DFT results

Mn3Ni9Ga4 in P4/mmm, +0.8% biaxial strain in the (001) plane | PBE | magnetic moment per atom 0.85 Bohr magnetons per atom
TiVO4 in Pc, +2.25% biaxial strain in the (001) plane, other dimensions held | LDA | magnetic moment per atom 0.16 Bohr magnetons per atom
L11 PtCo | PBEsol | magnetic moment per atom 1.05 Bohr magnetons per atom; vs measured: PtCo (tetragonal, P4/mmm): saturation moment per atom 1.18 μB
CaMn2As2 (calcium manganese arsenide) in P-3m1 | revPBE | magnetic moment per atom 0.00 Bohr magnetons per atom
intermetallic Hf3NbFe8 in P3m1 | PBE | magnetic moment per atom 0.97 Bohr magnetons per atom
AuFeSe2 (gold iron selenide) in Amm2 | PBEsol (remark: doubtful) | magnetic moment per atom 0.78 Bohr magnetons per atom
intermetallic ScMnCo in Imma, [010]–[001] shear strain: +2.25% | PBEsol (remark: not the ground state) | magnetic moment per atom 0.39 Bohr magnetons per atom
Ni2HfSnO6 (nickel hafnium tin oxide) in R3 | RPBE | magnetic moment per atom 0.40 Bohr magnetons per atom